Simulation summary

| crystal | symmetry | functional | remark | energy of mixing from NbSbO5 and TaSbO5 in the Cc structure [meV/atom] |
|---|---|---|---|---|
| TaNbSb2O10 | P1 | DFT-PBEsol | doubtful: it includes the strain energy of another functional's geometry | 0.195 |